Q: What does r²SCAN give for RhPdZnAl (space group #99)?
A: The lowest optical phonon frequency at Γ (imaginary shown as negative) is 124.0 cm⁻¹.